First-principles data

Formula; Space group; System; Theory; Remark; Result
SiFCH3* dissociation into CH3* and SiF* on Ir(111); -; -; harmonic transition-state theory on optB88-vdW//rev-vdW-DF2; the same calculation in rev-vdW-DF2 missed its lab check on barriers; "200 °C forward rate constant, log10(k/s⁻¹) 6.9; 300 °C forward rate constant, log10(k/s⁻¹) 7.8; 400 °C forward rate constant, log10(k/s⁻¹) 8.4; log10 of the backward rate constant in site⁻¹ s⁻¹ at 300 °C and unit coverages 6.7"
the gas-phase dissociation IrClBr⁻ → IrCl + Br⁻; -; -; ωB97M-V//ωB97X-D3(BJ); not checked against measurements; energy of dissociation at 0 K 3.19 eV
beta-Ga2O3; No. 12; Pt incorporated on the Ga sublattice, Wyckoff position 4i, 6-fold coordinated by O, average bond length 2.00 Å; DD-RSH-CAM; "a lower state may be missing; the carriers may be the host's own; a charge may not be stable; a further charge may be stable"; max. stable charge state q 3 e
amorphous indium-zinc oxide (5:1 In:Zn); -; "O atom (bonded to 3 In and 1 Zn; 2.79 Å from the defect) at an O vacancy holding two H (charge 0; as two H on metals; the missing O was bonded to 3 In; nearest metals In at 2.0 Å, In at 2.1 Å, In at 2.3 Å, In at 2.8 Å and In at 3.3 Å)"; DFT (r2SCAN); "such values missed their lab check; a learned potential made the glass; the sign means little, as η is near 1"; "C_Q (e²qQ/h) of ¹⁷O -1.79 MHz; quadrupole asymmetry parameter η 0.98"
polar orthorhombic (Pca21) ZrO2 with Sc on 6.25% of the cation sites and compensating vacancies on 1.56% of the O sites; -; (001) film, equibiaxial strain +3%, one SQS realization (Zr30Sc2O63), lowest unconstrained path found for polarization switching in 32 f.u.; HSE06 on r²SCAN+rVV10 geometries; -; theoretical bandgap (at the transition state) 5.08 eV
am-Al2O3 with a surface F concentration of 7.2 at./nm²; -; O atom (bonded to O and Al of the surface) of adsorbed atomic O, θ = 0.90 nm⁻²; PBEsol ΔSCF on r²SCAN+rVV10 geometries; "its lab check passed, but had no case like this; one small patch, and a learned potential made the glass; the surface is metastable, as it has a lower form; a bond of the surface opens; less sure, as electrons probably drifted into a level that the hole pulls down"; "BE(O 1s) relative to E_vac of the surface prior to adsorption (single-line experimental calibration) 538.70 eV; O 1s relative binding energy (substrate line set to zero) 0.96 eV"
orthorhombic HfSi; No. 62; C interstitial; RPBE; not checked against measurements; "ΔE_f relative to the most stable C site (Hf-rich limit set by E_f = 0 for a native defect) 1.81 eV; ΔE_f relative to the most stable C site (Si-rich limit set by E_f = 0 for a native defect) 0.00 eV; formation energy relative to the most stable C site, at the midpoint of the chemical potential range 0.12 eV"
dehydrated a-SiO2 surface carrying free OH groups (1.4 per nm²) alongside strained, exposed Si atoms; -; reacted BuPO3H2 (split into C4H10O3P (on Si) and H (on O)), θ = 0.69 nm⁻²; r²SCAN on r²SCAN+rVV10 geometries; "one small patch, and a learned potential made the glass; the surface is metastable, as it has a lower form; other products may be lower"; adsorption-induced vacuum level shift ΔE_vac (relative to the surface without adsorbate) -0.52 eV
adlayer of vtms on Al-terminated θ-CuAl2(001); -; 1.46 nm² cell, vtms: vinyltrimethylsilane, SiC5H12; RPBE//rev-vdW-DF2; not checked against measurements; "average chemisorption or physisorption energy per adsorbate at 0.7 per nm², negative if bound -0.54 eV; average chemisorption or physisorption energy per adsorbate at 1.4 per nm², negative if bound -0.47 eV; average chemisorption or physisorption energy per adsorbate at 2.1 per nm², negative if bound -0.32 eV; average chemisorption or physisorption energy per adsorbate at 2.7 per nm², negative if bound -0.22 eV"
bare monoclinic ZrO2(-111); -; "Cl atom (in Cl4Si2; bonded to Si; Cl-Si 2.03 Å; one of 2 alike) of reacted Si2Cl6 (split into Cl4Si2 (on O and Zr) and 2 × Cl (on Zr)), coverage 0.75 per nm²"; HSE06 ΔSCF on r²SCAN+rVV10 geometries; "its lab check passed, but had no case like this; other products may be lower"; BE(Cl 2p3/2) relative to E_vac of the surface prior to adsorption (single-line experimental calibration) 205.47 eV
beta-N4Si3; No. 176; P incorporated on the Si sublattice adjacent to C incorporated on the Si sublattice, charge -1, C1 symmetry, local vibrational mode: the highest of 5, mainly a stretch of N-P; DFT (r2SCAN); -; "harmonic vibrational frequency 1308 cm^-1; harmonic vibrational frequency with one ¹⁴N atom 1.54 Å from the defect's P replaced by ¹⁵N 1274 cm^-1"
breaking of the silicon-silicon bond in SiH2(SiH3)-SiH3 (a molecular model of silicon) by the F⁻ ion in water; -; 3 extra explicit H2O, [etchant] = 1 M, associative pathway; ωB97M-V/SMD//B3LYP-D4; "this method missed its lab check; rough, as its top isn't a saddle"; "gas-phase ΔE_el part of the activation Gibbs energy at 25 °C -15.0 kJ mol⁻¹; implicit-solvent correction to the activation free energy at 25 °C 56.9 kJ mol⁻¹; contribution of the zero-point energy change to the free energy of activation at 25 °C 3.7 kJ mol⁻¹; thermal enthalpy contribution to ΔG‡ at 25 °C 0.1 kJ mol⁻¹; entropic contribution (−TΔS‡) to the Gibbs free energy of activation at 25 °C 52.5 kJ mol⁻¹"
Ruddlesden-Popper Sr5Ti4O13; -; (001) film at +2% biaxial strain, space group Cmc21; DFT-PBEsol; not checked against measurements; theoretical bandgap 2.13 eV
amorphous-phase InGaZnO4; -; "In atom (bonded to 5 O; 3.46 Å from the defect) at an O vacancy (charge +2; the missing O was bonded to 2 Ga and 1 Zn; nearest metals Ga at 2.3 Å, Zn at 2.4 Å, Ga at 2.4 Å, Ga at 3.1 Å and In at 3.5 Å)"; DFT (r2SCAN); "such values missed their lab check, which had only other elements; a learned potential made the glass"; "¹¹⁵In nuclear quadrupole coupling constant (C_Q) 156 MHz; quadrupole asymmetry parameter η 0.09"
monoclinic (P21/c) HfO2 with La on 6.25% and Al on 6.25% of cation sites and compensating vacancies on 3.12% of O sites; -; fully relaxed Hf28La2Al2O62 supercell, one special quasi-random structure; DFT-PBEsol; not checked against measurements; average high-frequency dielectric constant ε_∞ 4.83
gas-phase reaction SiH3N(CH3)2 → SiH2N(CH3)2 + H; -; -; RPBE//PBE0-D3(BJ); not checked against measurements; 298 K enthalpy of reaction 336.2 kJ mol⁻¹
amorphous-phase In2O3; -; "O atom (bonded to 4 In; 3.55 Å from the defect) at an O vacancy holding one H (charge +1; as H on metal; the missing O was bonded to 3 In; nearest metals In at 2.0 Å, In at 2.2 Å, In at 2.5 Å, In at 3.2 Å and In at 3.7 Å)"; LAK on r²SCAN geometries; "such values missed their lab check; a learned potential made the glass"; C_Q (e²qQ/h) of ¹⁷O 2.28 MHz
the reaction CH3N(CH3)CH2C(CH3)(O)O* + O* → CH3N(CH3)CHC(CH3)(O)O* + OH* on Cu(111); -; -; rev-vdW-DF2; not checked against measurements; surface reaction energy ΔE, each adsorbate in its own cell 0.16 eV
tetragonal H5La2; No. 141; crystal structure from r2SCAN; hybrid DFT (HSE06); -; "ballistic conductance per unit area across the (001) plane 0.217 ×10¹⁵ S/m²; ballistic conductance per unit area across the (100) plane 0.127 ×10¹⁵ S/m²; ballistic conductance per unit area across the (110) plane 0.119 ×10¹⁵ S/m²; ballistic conductance per unit area across the (101) plane 0.160 ×10¹⁵ S/m²; ballistic conductance per unit area across the (111) plane 0.144 ×10¹⁵ S/m²"
hydrogen interstitial defect in amorphous In-Ga-Zn oxide of metal composition In:Ga:Zn = 1:3:6; -; site-averaged; HSE06 + transition-state theory with r²SCAN prefactors; "a learned potential made the glass; not checked against measurements; in r2SCAN it would probably ionise first at some sites"; "log₁₀ Γ (Γ in s⁻¹), minimum-barrier H hop between metal sites, charge -1, T = 100 °C 2.8; log₁₀ Γ (Γ in s⁻¹), minimum-barrier H hop between metal sites, charge -1, T = 250 °C 5.7; log₁₀ Γ (Γ in s⁻¹), minimum-barrier H hop between metal sites, charge -1, T = 400 °C 7.4"
the gas-phase dissociative electron attachment e⁻ + CoF2(OH) → CoF(OH)⁻ + F; -; -; ωB97M-V//ωB97X-D3(BJ); not checked against measurements; thermodynamic threshold energy at 0 K 1.43 eV
an intermediate of the gas-phase abstraction MoO2Br2 + SiH3 → MoO2Br + SiH3Br; -; doublet, with both the old and the new bonds, off the path; ωB97X-D3(BJ); -; "Mo–Br distance (bond broken in the reaction) 2.60 Å; Mo–Br Mayer BO (bond cleaved in the reaction) 0.50; Si–Br separation for the bond created by the reaction 2.29 Å; Mayer bond order for the silicon–bromine bond established in the course of the reaction 0.89"
CH3CCH_ads → CH3CC_ads + H_ads on aluminum-terminated Al3Ti(110); -; -; harmonic transition-state theory on RPBE//rev-vdW-DF2; -; "200 °C forward rate constant, log10(k/s⁻¹) 7.3; 300 °C forward rate constant, log10(k/s⁻¹) 8.5; 400 °C forward rate constant, log10(k/s⁻¹) 9.3; log10 of the backward rate constant in site⁻¹ s⁻¹ at 300 °C and unit coverages 12.8; log₁₀ of the surface reaction probability per collision from the gas phase at 300 °C -0.3"
wurtzite Al0.67Sc0.33N with 16.7% Ga on the cation sublattice; -; film orientation (0001), -1% biaxial strain, Al24Sc16Ga8N48 simulation cell, one quasi-random structure; HSE06 on r²SCAN+rVV10 geometries; this method missed its lab check; theoretical bandgap (counting any defect levels) 4.78 eV
amorphous gallium-zinc oxide (5:1 Ga:Zn); -; "Zn atom (bonded to 5 O; 3.93 Å from the defect) at interstitial H (charge -1; as H on metal; nearest metals Ga at 1.6 Å, Ga at 2.4 Å, Ga at 2.9 Å, Ga at 3.0 Å and Zn at 3.1 Å)"; DFT (r2SCAN); "not checked against measurements; a learned potential made the glass; usually not the lowest form at this charge; without the cell's charged background, about 0.2 eV higher per unit of positive charge; with the core hole its sign may differ"; "Zn 1s binding energy shift in the initial-state approximation, relative to the Zn mean in the pristine film -0.44 eV; defect-induced initial-state shift in the Zn 1s binding energy of the same atom -0.46 eV"
triclinic HfO4Zr; No. 2; Si incorporated on the Zr sublattice, atomically ordered alloy; DFT (r2SCAN); -; "QTAIM charge of the Si atom with the defect in the +4 charge state 3.31 e; QTAIM charge of the Si atom with the defect in the +2 charge state 3.31 e; QTAIM charge of the Si atom with the defect in the 0 charge state 3.27 e; QTAIM charge of the Si atom with the defect in the -1 charge state 2.50 e; QTAIM charge of the Si atom with the defect in the -2 charge state 1.86 e"
the reaction Ru(cymene)(chd)* → Ru(cyclo[C(CH(CH3)2)CHCHC(CH2)CHCH])(chd)* + H* on Ru(0001) precovered with 5.7 NH per nm²; -; 1.59 nm² cell, chd: 1,3-cyclohexadiene, cymene: p-cymene; harmonic transition-state theory on RPBE//rev-vdW-DF2; "may be too fast, as any rise to the separated fragments isn't counted; the reactant is unbound in this method, so this means little"; "200 °C forward rate constant, log10(k/s⁻¹) -6.8; 300 °C forward rate constant, log10(k/s⁻¹) -3.5; 400 °C forward rate constant, log10(k/s⁻¹) -1.2"
AlMe2Cl adsorbed on hydroxylated bixbyite Y2O3(111), with 3.1 bridging OH per nm²; -; associative (non-dissociative) adsorption at 0.52 nm⁻²; RPBE-D3//r²SCAN+rVV10; not checked against measurements; binding energy relative to ½ (Me2AlCl)2 in the gas phase (negative = more stable than the free molecule) -2.31 eV
the gas-phase dissociation Ni(CO)3(CNMe) → Ni(CO)2(CNMe) + CO; -; CNMe: methyl isocyanide; r²SCAN-D4//ωB97X-D3(BJ); not checked against measurements; bond strength (BDE, 0 K) 1.38 eV
tetragonal AlN2Ti; No. 141; Cu incorporated on the Al sublattice, atomically ordered alloy; DFT (r2SCAN); not checked against measurements; Cu impurity formation energy, referenced to bulk Cu and bulk Al 2.98 eV
gas-phase reaction Li(dmae) → Li + dmae; -; dmae: 2-dimethylaminoethoxo; ωB97M(2)//PBE0-D3(BJ); not checked against measurements; enthalpy of bond dissociation at 298 K 412.6 kJ mol⁻¹
gaseous [BMe2(OMe)]2; -; -; PBE0-D3(BJ); -; "central-atom-to-ligand B-C distance 1.591 Å; central-atom-to-ligand B-O distance 1.563 Å; central B atomic charge from intrinsic atomic orbitals 0.42 e; central-atom B charge from Bader charge analysis 2.12 e; internuclear distance between the central atoms 2.263 Å"